Within RPBE on r2SCAN+rVV10 geometries, free-standing h-BN monolayer with one hexagonal ring removed and its 6 rim atoms each terminated with one H, plus one Cs adatom (remark: the same calculation in r2SCAN+rVV10 missed its lab check) is found to have a maximum binding energy over all sites, relative to the free atom (positive = bound) of -0.06 eV, an energy of the transition state for crossing the sheet, with the free atom as zero of 2.66 eV, an energy change from an adatom on the pristine sheet to the most stable site of -0.04 eV and an energy change from an adatom on the pristine sheet to the transition state for crossing the sheet of 2.56 eV. one Al atom on free-standing monolayer 1H-WSe2 with one W vacancy was studied in RPBE on r2SCAN+rVV10 geometries (remark: the same calculation in r2SCAN+rVV10 missed its lab check), where its maximum binding energy over all sites, relative to the free atom (positive = bound) equals 5.74 eV and its energy change from an adatom on the pristine sheet to the most stable site equals -5.36 eV. Within HSE06+rVV10 on r2SCAN+rVV10 geometries, single Hf atom on suspended graphene with a hexavacancy (one C6 ring missing) whose 6 rim atoms are each saturated with one H (remark: the same calculation in r2SCAN+rVV10 missed its lab check; a lower state that displaces an atom of the sheet isn't counted) is found to have a maximum binding energy over all sites, relative to the free atom (positive = bound) of 2.16 eV and an energy change from an adatom on the pristine sheet to the most stable site of -0.53 eV. single In atom on unsupported 1H-phase MoS2 monolayer with one Mo atom removed was studied in r2SCAN+rVV10 (remark: this method missed its lab check), where its maximum binding energy over all sites, relative to the free atom (positive = bound) equals 5.03 eV, its energy of the transition state for crossing the sheet, with the free atom as zero equals -3.24 eV, its energy at the most stable site relative to bulk In equals -2.39 eV, its energy of the penetration transition state referenced to bulk In equals -0.60 eV, its energy change from an adatom on the pristine sheet to the most stable site equals -3.63 eV and its energy change from an adatom on the pristine sheet to the transition state for crossing the sheet equals -1.84 eV. Within PBEsol on rescaled r2SCAN geometries, the C-O pair (interstitial C and interstitial O) in Cu (Fm-3m) (108-site supercell) (remark: not checked against measurements) is found to have a binding energy E_b in the most energetically favorable arrangement identified (positive values indicate attraction) of 0.100 eV. Within RPBE on r2SCAN+rVV10 geometries, one Ga atom on free-standing pristine monolayer 1T-SnS2 (remark: the same calculation in r2SCAN+rVV10 missed its lab check) is found to have a maximum binding energy over all sites, relative to the free atom (positive = bound) of 2.42 eV and an energy of the transition state for crossing the sheet, with the free atom as zero of 1.11 eV. Within rev-vdW-DF2 on r2SCAN+rVV10 geometries, Au adatom on a free-standing 1H-MoTe2 monolayer with a V_Te2 column vacancy (top and bottom Te of the same column missing) (remark: the same calculation in r2SCAN+rVV10 missed its lab check) is found to have a maximum binding energy over all sites, relative to the free atom (positive = bound) of 2.80 eV, an energy of the transition state for crossing the sheet, with the free atom as zero of -2.08 eV, an energy change from an adatom on the pristine sheet to the most stable site of -1.53 eV and an energy change from an adatom on the pristine sheet to the transition state for crossing the sheet of -0.81 eV. Within HSE06+rVV10 on r2SCAN+rVV10 geometries, one Au atom on free-standing monolayer h-BN with a single B vacancy, at 4% biaxial tension (remark: the same calculation in r2SCAN+rVV10 missed its lab check) is found to have a maximum binding energy over all sites, relative to the free atom (positive = bound) of 4.16 eV, an energy of the transition state for crossing the sheet, with the free atom as zero of -3.55 eV, an energy change from an adatom on the pristine sheet to the most stable site of -3.77 eV and an energy change from an adatom on the pristine sheet to the transition state for crossing the sheet of -3.16 eV. Within RPBE on r2SCAN+rVV10 geometries, single Co atom on suspended graphene with one C vacancy and N substituted at all 3 rim sites (remark: the same calculation in r2SCAN+rVV10 missed its lab check) is found to have a maximum binding energy over all sites, relative to the free atom (positive = bound) of 4.06 eV, an energy of the transition state for crossing the sheet, with the free atom as zero of -2.28 eV, an energy change from an adatom on the pristine sheet to the most stable site of -3.92 eV and an energy change from an adatom on the pristine sheet to the transition state for crossing the sheet of -2.14 eV. a single Au atom on unsupported pristine trigonal-prismatic (1H) monolayer WSe2 at 4% equibiaxial tensile strain was studied in RPBE on r2SCAN+rVV10 geometries (remark: the same calculation in r2SCAN+rVV10 missed its lab check), where its maximum binding energy over all sites, relative to the free atom (positive = bound) equals 0.27 eV and its energy of the transition state for crossing the sheet, with the free atom as zero equals 2.37 eV. an isolated Al atom on suspended graphene with a 555-777 reconstructed double vacancy was studied in RPBE on r2SCAN+rVV10 geometries (remark: the same calculation in r2SCAN+rVV10 missed its lab check), where its maximum binding energy over all sites, relative to the free atom (positive = bound) equals 2.07 eV, its energy of the transition state for crossing the sheet, with the free atom as zero equals 2.38 eV, its energy change from an adatom on the pristine sheet to the most stable site equals -1.42 eV and its energy change from an adatom on the pristine sheet to the transition state for crossing the sheet equals 3.03 eV. one W atom on free-standing graphene with a 21.8° tilt boundary of pentagons and heptagons was studied in RPBE on r2SCAN+rVV10 geometries (remark: the same calculation in r2SCAN+rVV10 missed its lab check), where its maximum binding energy over all sites, relative to the free atom (positive = bound) equals 0.62 eV, its energy of the transition state for crossing the sheet, with the free atom as zero equals 1.80 eV, its energy change from an adatom on the pristine sheet to the most stable site equals -0.56 eV and its energy change from an adatom on the pristine sheet to the transition state for crossing the sheet equals 1.85 eV. single Al atom on suspended 1H-MoS2 monolayer with a 21.8° 5-7 tilt grain boundary having Mo-Mo bonds was studied in HSE06+rVV10 on r2SCAN+rVV10 geometries (remark: the same calculation in r2SCAN+rVV10 missed its lab check), where its maximum binding energy over all sites, relative to the free atom (positive = bound) equals 4.40 eV and its energy change from an adatom on the pristine sheet to the most stable site equals -2.72 eV. single Ga atom on freestanding pristine monolayer 1H-WSe2 was studied in RPBE on r2SCAN+rVV10 geometries (remark: the same calculation in r2SCAN+rVV10 missed its lab check), where its maximum binding energy over all sites, relative to the free atom (positive = bound) equals 0.19 eV and its energy of the transition state for crossing the sheet, with the free atom as zero equals 3.68 eV. one Ni atom on free-standing graphene with a single C vacancy was studied in rev-vdW-DF2 on r2SCAN+rVV10 geometries (remark: the same calculation in r2SCAN+rVV10 missed its lab check), where its maximum binding energy over all sites, relative to the free atom (positive = bound) equals 6.73 eV, its energy of the transition state for crossing the sheet, with the free atom as zero equals -4.80 eV, its energy change from an adatom on the pristine sheet to the most stable site equals -5.22 eV and its energy change from an adatom on the pristine sheet to the transition state for crossing the sheet equals -3.29 eV. Within HSE06+rVV10 on r2SCAN+rVV10 geometries, lone Ag atom on a substrate-free pristine 1T-HfS2 single layer (remark: the same calculation in r2SCAN+rVV10 missed its lab check) is found to have a maximum binding energy over all sites, relative to the free atom (positive = bound) of 1.33 eV. one C atom on free-standing graphene with a single C vacancy was studied in r2SCAN+rVV10 (remark: barely checked against measurements), where its E_ads at the preferred site (vs. isolated atom, > 0 if bound) equals 15.54 eV. Within r2SCAN+rVV10, one Nb atom on free-standing pristine monolayer 1H-MoSe2 (remark: this method missed its lab check; a lower state that displaces an atom of the sheet isn't counted) is found to have a maximum binding energy over all sites, relative to the free atom (positive = bound) of 3.22 eV and an energy at the most stable site relative to bulk Nb of 3.54 eV. a single W atom on unsupported pristine trigonal-prismatic (1H) monolayer MoS2 at 4% equibiaxial tensile strain was studied in RPBE on r2SCAN+rVV10 geometries (remark: the same calculation in r2SCAN+rVV10 missed its lab check), where its maximum binding energy over all sites, relative to the free atom (positive = bound) equals 4.14 eV and its energy of the transition state for crossing the sheet, with the free atom as zero equals -2.50 eV. Within rev-vdW-DF2 on r2SCAN+rVV10 geometries, one Ti atom adsorbed on free-standing monolayer h-BN perforated by a six-atom (one-ring) hole (remark: the same calculation in r2SCAN+rVV10 missed its lab check) is found to have a maximum binding energy over all sites, relative to the free atom (positive = bound) of 6.86 eV and an energy change from an adatom on the pristine sheet to the most stable site of -5.95 eV. Within rev-vdW-DF2 on r2SCAN+rVV10 geometries, one Pd atom on free-standing monolayer h-BN with a single B vacancy, at 4% biaxial tension (remark: the same calculation in r2SCAN+rVV10 missed its lab check) is found to have a maximum binding energy over all sites, relative to the free atom (positive = bound) of 6.04 eV, an energy of the transition state for crossing the sheet, with the free atom as zero of -5.03 eV, an energy change from an adatom on the pristine sheet to the most stable site of -4.73 eV and an energy change from an adatom on the pristine sheet to the transition state for crossing the sheet of -3.73 eV. Ni adatom on a free-standing 1H-NbS2 monolayer with a V_S2 column vacancy (top and bottom S of the same column missing) was studied in rev-vdW-DF2 (remark: the same calculation in r2SCAN+rVV10 missed its lab check), where its maximum binding energy over all sites, relative to the free atom (positive = bound) equals 4.91 eV, its energy of the transition state for crossing the sheet, with the free atom as zero equals -3.94 eV, its energy at the most stable site relative to bulk Ni equals -0.03 eV, its energy of the penetration transition state referenced to bulk Ni equals 0.94 eV, its energy change from an adatom on the pristine sheet to the most stable site equals -0.33 eV and its energy change from an adatom on the pristine sheet to the transition state for crossing the sheet equals 0.64 eV. one V atom adsorbed on free-standing monolayer h-BN perforated by a six-atom (one-ring) hole was studied in r2SCAN+rVV10 (remark: this method missed its lab check), where its maximum binding energy over all sites, relative to the free atom (positive = bound) equals 5.80 eV, its energy at the most stable site relative to bulk V equals -0.88 eV and its energy change from an adatom on the pristine sheet to the most stable site equals -5.13 eV. one Ru atom on free-standing graphene with a trivacancy was studied in rev-vdW-DF2 on r2SCAN+rVV10 geometries (remark: the same calculation in r2SCAN+rVV10 missed its lab check), where its maximum binding energy over all sites, relative to the free atom (positive = bound) equals 8.56 eV, its energy of the transition state for crossing the sheet, with the free atom as zero equals -8.04 eV, its energy change from an adatom on the pristine sheet to the most stable site equals -6.73 eV and its energy change from an adatom on the pristine sheet to the transition state for crossing the sheet equals -6.22 eV.